First-principles data

PET-OMat-S (machine-learned potential) run on MgAg8In2 [C2/m, monoclinic], (110) surface, slab thickness = 8.1 Å finished: γ_surf = 0.84 J m-2
HISS run on RuIn3 [Pnma], (100) surface, 7.3 Å film (remark: doubtful: it includes the strain energy of another functional's geometry) finished: γ_surf = 1.40 J m-2
SevenNet-0 (machine-learned potential) run on Li2TaO3 [C2/m, monoclinic], (010) surface, slab thickness = 13.2 Å finished: γ_surf = 1.54 J m-2
PBEsol run on Ca2CdSbBi [Cmc21, orthorhombic], (100) surface, slab thickness = 7.0 Å finished: γ_surf = 0.82 J m-2
PBEsol run on Cd2Mn3O8 [C2/m, monoclinic], (110) surface, slab thickness = 10.0 Å (remark: not the ground state) finished: γ_surf = 1.08 J m-2
LDA run on Zr2ZnIn [Pmmm, orthorhombic], (110) surface, slab thickness = 9.9 Å (remark: doubtful: it includes the strain energy of another functional's geometry) finished: γ_surf = 1.65 J m-2
PET-MAD-S 1.6 (machine-learned potential) run on Cs2PdS2 [Cmc21, orthorhombic], (010) surface, slab thickness = 12.5 Å finished: γ_surf = 0.48 J m-2
LDA run on Pb5Sn2Se7 [C2/m, monoclinic], (001) surface, slab thickness = 9.5 Å (remark: doubtful: it includes the strain energy of another functional's geometry) finished: γ_surf = 0.39 J m-2